Computed values

With vdW-DF3-opt1, we obtain for rock-salt GaN an energy difference ΔE with respect to the wurtzite phase of 450.7 meV atom⁻¹.
Calculations on trigonal BeS (P-3m1, No. 164) with rev-vdW-DF2 yield an energy difference ΔE with respect to the wurtzite phase of 130.2 meV atom⁻¹.